Computed values

r2SCAN+rVV10 predicts that Y2NBrCl2 (space group C2/m) has an atomic volume of 24.2 A^3/atom.
DFT-r2SCAN gives barium protactinium niobium oxide (BaPaNbO6) (space group P-31c) an atomic volume of 17.1 A^3/atom.
DFT-r2SCAN predicts that copper indium sulfide (Cu2InS3) (space group Fdd2) has an atomic volume of 19.8 A^3/atom.
DFT-r2SCAN gives yttrium magnesium rhodium silicide (YMgRhSi2) (space group C2/m) an atomic volume of 18.4 A^3/atom.